compound & space group & method & remark & result \\
\hline
antiperovskite Sm$_3$InN & - & r²SCAN & - & max. phonon frequency 434 cm-1; first moment of the normalized phonon density of states 158 cm-1; Debye characteristic temperature from the first moment of the phonon spectrum 302 K; maximum phonon gap 133 cm-1; zero-point vibrational energy (ZPVE) 29.3 meV atom⁻¹; isochoric specific heat capacity (298 K) 0.201 J g⁻¹ K⁻¹ \\
thiospinel manganese thiochromite & - & r²SCAN & - & max. phonon frequency 382 cm-1; maximum ω$_{LO}$(Γ) 378 cm-1; first moment of the normalized phonon density of states 245 cm-1; Debye characteristic temperature from the first moment of the phonon spectrum 471 K; maximum phonon gap 0 cm-1; zero-point vibrational energy (ZPVE) 45.7 meV atom⁻¹ \\
BaNiN$_3$ & C2/m, No. 12 & r²SCAN & - & max. phonon frequency 2004 cm-1; first moment of the normalized phonon density of states 390 cm-1; Debye characteristic temperature from the first moment of the phonon spectrum 748 K; maximum phonon gap 1198 cm-1; zero-point vibrational energy (ZPVE) 72.5 meV atom⁻¹; isochoric specific heat capacity (298 K) 0.405 J g⁻¹ K⁻¹ \\
Cs3Sb2I9 & P63/mmc & r²SCAN+rVV10 & - & max. phonon frequency 174 cm-1; maximum ω$_{LO}$(Γ) 174 cm-1; first moment of the normalized phonon density of states 64 cm-1; Debye characteristic temperature from the first moment of the phonon spectrum 123 K; maximum phonon gap 16 cm-1; zero-point vibrational energy (ZPVE) 11.9 meV atom⁻¹ \\
B20 PdGa & - & r²SCAN & - & max. phonon frequency 237 cm-1; first moment of the normalized phonon density of states 142 cm-1; Debye characteristic temperature from the first moment of the phonon spectrum 273 K; maximum phonon gap 0 cm-1; zero-point vibrational energy (ZPVE) 26.5 meV atom⁻¹; isochoric specific heat capacity (298 K) 0.271 J g⁻¹ K⁻¹ \\
AgFeS2 & I-42d & r²SCAN & - & max. phonon frequency 395 cm-1; maximum ω$_{LO}$(Γ) 395 cm-1; first moment of the normalized phonon density of states 190 cm-1; Debye characteristic temperature from the first moment of the phonon spectrum 365 K; maximum phonon gap 33 cm-1; zero-point vibrational energy (ZPVE) 35.4 meV atom⁻¹ \\
Ba3Ta5O15 & P4/mbm & r²SCAN & has imaginary modes; may be too low, without LO-TO splitting & max. phonon frequency 900 cm-1 \\
xenotime thulium phosphate & - & r²SCAN & - & max. phonon frequency 1195 cm-1; maximum ω$_{LO}$(Γ) 1195 cm-1; first moment of the normalized phonon density of states 484 cm-1; Debye characteristic temperature from the first moment of the phonon spectrum 929 K; maximum phonon gap 300 cm-1; zero-point vibrational energy (ZPVE) 90.1 meV atom⁻¹ \\